DFT results

crystal & system & method & remark & result \\
\hline
aminated monoclinic HfO2(001), with 3.8 bridging NH2 and 3.8 bridging OH per nm² & etch step *Hf + *NH2 + HF(g) + H2O(g) → *Hf-F + H2O(g) + NH3(g) (HF turning NH2 into NH3, with H2O as the proton's relay), 1.06 nm² cell & rev-vdW-DF2//r2SCAN+rVV10 & not checked against measurements; a better way to the gas may need less; the surface is metastable, as it has a lower form & overall barrier including desorption (largest rise from any state to a later one) 1.62 eV \\
Mo(110) bearing 0.9 terrace F per nm² & etch step *MoOF2 + *F → MoOF3(g) (the Mo is an adatom, and takes F from the terrace), 1.12 nm² cell & r2SCAN+rVV10 & not checked against measurements; a structure isn't fully relaxed; the open-shell product is less sure & overall barrier including desorption (largest rise from any state to a later one) 4.71 eV \\
oxygen in-diffusion at Ir(111) & the most weakly bound atom of an adsorbed layer of 10.3 O atoms/nm² (6 per cell), with the others left on the surface, from its most stable site on the surface to that up to 2.15 Å deep & rev-vdW-DF2 & not checked against measurements; the saddle leads to a state with a displaced host atom & overall barrier height excluding zero-point energy 2.42 eV; ZPE-corrected barrier minus uncorrected barrier -0.01 eV; frequency factor at 300 °C 6e+12 s⁻¹ \\
hydroxylated m-ZrO$_{2}$(001) (7.5 bridging OH nm⁻²) & reaction O-H* + Ti(OiPr)4 → O-Ti(OiPr)3* + iPrOH (first ligand exchange), 1.07 nm² cell & RPBE//r2SCAN+rVV10 & r2SCAN+rVV10 missed its lab check on barriers & overall energy barrier including desorption (largest rise from any state to a later one) 1.30 eV \\
Re(0001) bearing 8.6 terrace O per nm² & etch step *ReO2 + *O → ReO3(g) (the Re is an adatom, and takes O from the terrace), 1.05 nm² cell & RPBE//r2SCAN+rVV10 & not checked against measurements; a higher saddle may lie on the way; the open-shell product is less sure & overall barrier including desorption (largest rise from any state to a later one) 2.81 eV \\
inward diffusion of O at the Ru/Si-terminated CsCl-type RuSi(110) surface & 1.4 O atoms/nm², from its most stable site on the surface to that up to 2.15 Å deep & r2SCAN+rVV10 on rescaled rev-vdW-DF2 geometries & not checked against measurements & overall barrier height excluding zero-point energy 3.70 eV \\
NiAl(110) with 1.1 Br per nm² on its terrace & etch step *AlBr + *Br → AlBr2(g) (the Al is an adatom, and takes Br from the terrace), 0.92 nm² cell & r2SCAN+rVV10 & not checked against measurements; a higher saddle may lie on the way; the open-shell product is less sure & overall barrier including desorption (largest rise from any state to a later one) 3.22 eV \\
O migration toward the interior of θ-CuAl$_{2}$ at its Al-terminated (001) surface & the most weakly bound atom of an adsorbed layer of 9.6 O atoms/nm² (7 per cell), with the others left on the surface, from its most stable site up to 2.15 Å deep to that 2.15 to 5 Å deep & r2SCAN+rVV10 on rescaled rev-vdW-DF2 geometries & not checked against measurements; the layer reconstructs the surface, and other reconstructions may be lower; a host atom moved far off its site; a whole plane shifted sideways, so it may depend on the slab's size & overall barrier height excluding zero-point energy 1.25 eV \\